Calculated properties

Crystal & System & Theory & Remark & net growth per cycle of silicon at a deposition temperature of 300 °C [atoms/nm²] & net growth per cycle of zirconium at a deposition temperature of 300 °C [atoms/nm²] \\
\hline
ZrF₄/SiH₃CH₃ thermal ALD of ZrSi₂ on the Si-terminated ZrSi₂(021) surface (axes c < a < b) & doses: 10 Pa for 2 s then 100 Pa for 10 s, with 5 s purges & a mean-field microkinetic model on RPBE//rev-vdW-DF2 (worse than guessing on published processes) & this model missed its lab check; saturation is unsure, as dense layers rebuild the surface; no growth of ZrSi2, with solid SiC favoured; that may be false, as this functional puts deposition too far uphill & 0.018 & 0.00 \\